DFT results

Task: estimate the DFT (PBEsol) result for monoclinic MoW$_{2}$TaP$_{4}$ in Cm, monoclinic (ε$_{biax}$ = +1.6% in the (001) plane).
Answer: D(E) averaged from about 0.2 eV below to about 0.2 eV above E$_{F}$ 0.458 states/eV per atom, strain energy 11.24 meV per atom and average in-plane stress (tensile positive) 7.618 GPa

Task: estimate the optB86b-vdW result for MgY2NiCd in Cmmm.
Answer: D(E) averaged from about 0.2 eV below to about 0.2 eV above E$_{F}$ 0.841 states/eV per atom

Q: What does DFT-LDA give for VC in P-6m2 (-1% biaxial strain in the (0001) plane)?
A: The D(E) averaged from about 0.2 eV below to about 0.2 eV above E$_{F}$ is 1.081 states/eV per atom, the Fermi-surface average of v$_{F}$ is 2.584 10⁵ m/s, the maximum local spin moment is 0.000 μ_B, the strain energy is 3.260 meV per atom and the average in-plane stress (tensile positive) is -6.100 GPa.

Q: What does PW91 give for Zn3PSb in Pmm2?
A: The D(E) averaged from about 0.2 eV below to about 0.2 eV above E$_{F}$ is 0.169 states/eV per atom.

Task: estimate the DFT (PBE) result for orthorhombic Zr$_{4}$SiGe$_{3}$ in Pmm2, orthorhombic.
Answer: D(E) averaged from about 0.2 eV below to about 0.2 eV above E$_{F}$ 0.349 states/eV per atom

Q: What does r²SCAN+rVV10 give for C15 CaPd2 in Fd-3m?
A: The D(E) averaged from about 0.2 eV below to about 0.2 eV above E$_{F}$ is 0.506 states/eV per atom.

Q: What does DFT (PBEsol) give for MnFeNi in P3m1?
A: The D(E) averaged from about 0.2 eV below to about 0.2 eV above E$_{F}$ is 1.284 states/eV per atom and the Fermi-surface average of v$_{F}$ is 2.791 10⁵ m/s.

Q: What does r2SCAN meta-GGA give for hexagonal MoTiSe$_{2}$S$_{2}$ in P-6m2, hexagonal?
A: The D(E) averaged from about 0.2 eV below to about 0.2 eV above E$_{F}$ is 0.106 states/eV per atom.

Task: estimate the WC result for tetragonal W$_{3}$Ta$_{3}$N$_{4}$ in P4mm, tetragonal (ε_[001] = +2.25%, uniaxial).
Answer: D(E) averaged from about 0.2 eV below to about 0.2 eV above E$_{F}$ 0.265 states/eV per atom

Task: estimate the r2SCAN meta-GGA result for orthorhombic FeCo in Cmmm, orthorhombic.
Answer: D(E) averaged from about 0.2 eV below to about 0.2 eV above E$_{F}$ 0.500 states/eV per atom, Fermi-surface average of v$_{F}$ 5.589 10⁵ m/s, degree of spin polarisation around E$_{F}$ -49.49 % and maximum local spin moment 2.837 μ_B
When FeCo (CuZn type, Pm-3m) is measured, the ordered moment is 3 μB (for Fe, ordered state).

Task: estimate the MS2 result for cubic PtAg$_{3}$ in Pm-3m, cubic (biaxially strained by +2.25% in the (001) plane, cell otherwise fixed).
Answer: D(E) averaged from about 0.2 eV below to about 0.2 eV above E$_{F}$ 0.290 states/eV per atom and Fermi-surface average of v$_{F}$ 8.442 10⁵ m/s

Q: What does DFT-LDA give for hexagonal tin monocarbide in P-6m2, hexagonal?
A: The D(E) averaged from about 0.2 eV below to about 0.2 eV above E$_{F}$ is 0.467 states/eV per atom and the Fermi-surface average of v$_{F}$ is 8.042 10⁵ m/s.

Q: What does DFT-LDA give for Li2TaNbS6 in P4/m?
A: The D(E) averaged from about 0.2 eV below to about 0.2 eV above E$_{F}$ is 0.206 states/eV per atom.

Q: What does WC give for hexagonal PtNi$_{3}$ in P-6m2, hexagonal?
A: The D(E) averaged from about 0.2 eV below to about 0.2 eV above E$_{F}$ is 2.056 states/eV per atom, the Fermi-surface average of v$_{F}$ is 1.932 10⁵ m/s, the degree of spin polarisation around E$_{F}$ is -80.65 % and the maximum local spin moment is 0.762 μ_B.

Q: What does DFT (PBE) give for cubic NbHfSrBaO$_{6}$ in F-43m, cubic?
A: The D(E) averaged from about 0.2 eV below to about 0.2 eV above E$_{F}$ is 0.232 states/eV per atom.

Task: estimate the LDA (VWN) result for AlB2-type Ni$_{2}$Th.
Answer: D(E) averaged from about 0.2 eV below to about 0.2 eV above E$_{F}$ 1.110 states/eV per atom and Fermi-surface average of v$_{F}$ 2.932 10⁵ m/s